Simulation summary

2×1-reconstructed clean Si(001), reaction SiH3CH3(g) → SiH2CH3* + H* (dissociative adsorption) at the two atoms of one dimer (bare Ge and bare Ge), 2.36 nm² simulation cell | transition-state theory on rev-vdW-DF2//r2SCAN+rVV10 (remark: r2SCAN+rVV10 missed its lab check on barriers) | log10 of the rate constant of crossing the barrier in s⁻¹ (from the adsorbed state, 800 °C): 9.2 | log10 of the rate constant of crossing the barrier in s⁻¹ (from the adsorbed state, 1000 °C): 9.6